amorphous HfO2 on amorphous In2O3, added N atom (bonded to 2 In at 2.05 to 2.08 Å and 2 Hf at 2.08 to 2.16 Å; 0.2 Å into the amorphous In2O3 from the interface) at an O vacancy with 2 N in place of 2 O beside it (charge +5; spin moment 1 μB; 0.7 Å into the amorphous In2O3 from the interface) in a stack; HSE06 (remark: one small model of the interface; includes a wider rearrangement of the stack; an unsure alignment; atoms move off their sites; the defect has rebonded away from its first site); ground-state IAO charge of N: -0.92 e
Si3N4/Al0.25Ga0.75N stack with interfaces on the polar Al0.25Ga0.75N faces, N atom (bonded to 1 H at 1.01 Å and 3 Ga at 1.95 to 1.96 Å; bonded to the added H; 4.0 Å into the Al0.25Ga0.75N from the interface at the metal face (0001) of Al0.25Ga0.75N) at interstitial H (charge +1; 3.9 Å into the Al0.25Ga0.75N from the interface at the metal face (0001) of Al0.25Ga0.75N) in a stack; HSE06 (remark: one small model of the interface); ground-state IAO charge of N: -0.80 e
Al2O3 on (0001)-oriented Al0.25Ga0.75N, N atom (bonded to 3 Al at 1.90 to 1.91 Å; 0.0 Å from the defect's centre; 1.3 Å into the Al0.25Ga0.75N from the interface at the N face (000-1) of Al0.25Ga0.75N) at an N dangling bond (backed by three Al) (charge 0; spin moment 1 μB; 1.3 Å into the Al0.25Ga0.75N from the interface at the N face (000-1) of Al0.25Ga0.75N) in a stack; HSE06 (remark: one small model of the interface; the glass has partly ordered); ground-state IAO charge of N: -0.73 e